Computed values

AlN, C(Al) center, charge +2, spin 1/2, about Cs symmetry, nucleus: Al with 4 N at 1.86 to 1.88 Å, 1.88 Å from the atom with the most spin, mean of 2 alike
functional: PBEsol on HSE06 geometries
²⁷Al nuclear quadrupole coupling constant (NQCC): -3.49 MHz
net spin within the atom's Voronoi cell: 0.002 electrons

alpha-Al₂O₃, Cu(Al) center, charge -1, spin 1/2, about C1 symmetry, nucleus: Al with 6 O at 1.84 to 2.00 Å, 2.77 Å from the atom with the most spin
functional: hybrid DFT (HSE06)
²⁷Al nuclear quadrupole coupling constant (NQCC): 1.81 MHz
ηQ: 0.53
net spin within the atom's Voronoi cell: -0.001 electrons